{"formula": "BeSe", "sg": "No. 136", "case": "at T = 300 K", "xc": "r2SCAN", "lattice thermal conductivity along the a axis within a single 100 nm grain [W/(m K)]": 15, "lattice thermal conductivity along the b axis within a single 100 nm grain [W/(m K)]": 15, "lattice thermal conductivity along the c axis within a single 100 nm grain [W/(m K)]": 25}